Simulation summary

Experiment gives CdTe (F-43m) a longitudinal speed of sound of 3.4 km/s (zincblende, 300 K), a transverse speed of sound of 1.7 km/s (zincblende, 300 K) and a Debye temperature of 160 K (zincblende, calorimetric, low-temperature limit). Calculations on zincblende CdTe (space group F4̄3m) with PET-OMAD-S (machine-learned potential) yield a longitudinal speed of sound in a polycrystal of 3.178 km/s, a transverse speed of sound in a polycrystal of 1.522 km/s and an elastic Debye temperature of 156.9 K.
With GGA-PBEsol, we obtain for Al3PAs2 (space group Imm2) a longitudinal speed of sound in a polycrystal of 6.346 km/s, a transverse speed of sound in a polycrystal of 3.553 km/s and an elastic Debye temperature of 419.8 K.
Calculations on skutterudite IrAs₃ with PET-OMat-S (machine-learned potential) yield a longitudinal speed of sound in a polycrystal of 4.989 km/s, a transverse speed of sound in a polycrystal of 2.928 km/s and an elastic Debye temperature of 356.5 K.
With SevenNet-0 (machine-learned potential), we obtain for the Th-Ni compound ThNi₂ (space group Fd3̄m) a longitudinal speed of sound in a polycrystal of 3.437 km/s, a transverse speed of sound in a polycrystal of 0.941 km/s and an elastic Debye temperature of 126.0 K.
Measurements on K (Im-3m) find a longitudinal speed of sound of 2600 m/s (bcc, 293 K), a transverse speed of sound of 1230 m/s, or 1.23 km/s (bcc) and a Debye temperature of 91 K (low-temperature value). With PET-OMat-S (machine-learned potential), we obtain for K (space group Im3̄m) a longitudinal speed of sound in a polycrystal of 2.635 km/s, a transverse speed of sound in a polycrystal of 1.371 km/s and an elastic Debye temperature of 109.4 K.
Calculations on α-Ti₃Au (space group Pm3̄m) with EAM (force field) yield a longitudinal speed of sound in a polycrystal of 4.287 km/s, a transverse speed of sound in a polycrystal of 1.882 km/s and an elastic Debye temperature of 241.1 K.
Experimentally, SrTiO3 (Pm-3m) has a longitudinal speed of sound of 8.03 km/s (perovskite structure, polycrystal), a transverse speed of sound of 4.78 km/s (perovskite structure, polycrystal) and a Debye temperature of 490 K. Calculations on cubic SrTiO3 (space group Pm-3m) with GGA-PBEsol yield a longitudinal speed of sound in a polycrystal of 8.144 km/s, a transverse speed of sound in a polycrystal of 4.774 km/s and an elastic Debye temperature of 691.7 K.
With GGA-PBE, we obtain for cubic perovskite PbSnO₃ (space group Pm3̄m) a longitudinal speed of sound in a polycrystal of 5.346 km/s, a transverse speed of sound in a polycrystal of 3.010 km/s and an elastic Debye temperature of 412.9 K.
Calculations on SrSnO3 (space group Pm-3m) (on the lattice of SrTiO3) with PET-OMAD-S (machine-learned potential) yield a longitudinal speed of sound in a polycrystal of 7.815 km/s, a transverse speed of sound in a polycrystal of 4.210 km/s and an elastic Debye temperature of 615.1 K.
Calculations on antiperovskite Sc3BIn (space group Pm-3m) with GGA-PBE (remark: doubtful: differences from other cells or methods may come from unequal k-meshes, smearings or other settings) yield a longitudinal speed of sound in a polycrystal of 5.996 km/s, a transverse speed of sound in a polycrystal of 3.607 km/s and an elastic Debye temperature of 433.0 K.
Calculations on full-Heusler Co₂FeSn with PET-OMat-S (machine-learned potential) yield a longitudinal speed of sound in a polycrystal of 4.882 km/s, a transverse speed of sound in a polycrystal of 2.244 km/s and an elastic Debye temperature of 316.7 K.
Calculations on BaTaSbO₆ (space group F4̄3m) with MACE-MPA-0+D3(BJ) (machine-learned potential) yield a longitudinal speed of sound in a polycrystal of 6.793 km/s, a transverse speed of sound in a polycrystal of 3.976 km/s and an elastic Debye temperature of 541.5 K.
With SevenNet-0 (machine-learned potential), we obtain for the calcium tantalum oxide CaTa₂O₆ (space group Fm3̄m) a longitudinal speed of sound in a polycrystal of 7.195 km/s, a transverse speed of sound in a polycrystal of 3.972 km/s and an elastic Debye temperature of 548.2 K.
Calculations on ordered Si₀.₅Ge₀.₅ (space group F4̄3m) (at the lattice parameters of SiSn) with GGA-PBEsol yield a longitudinal speed of sound in a polycrystal of 4.743 km/s, a transverse speed of sound in a polycrystal of 3.493 km/s and an elastic Debye temperature of 373.8 K.
With r²SCAN, we obtain for the Th-Pb compound ThPb₃ (space group Pm3̄m) a longitudinal speed of sound in a polycrystal of 2.721 km/s, a transverse speed of sound in a polycrystal of 1.260 km/s and an elastic Debye temperature of 137.0 K.
Calculations on cubic CrN with MACE-MPA-0 (machine-learned potential) (remark: not the ground state) yield a longitudinal speed of sound in a polycrystal of 5.558 km/s, a transverse speed of sound in a polycrystal of 2.436 km/s and an elastic Debye temperature of 398.8 K.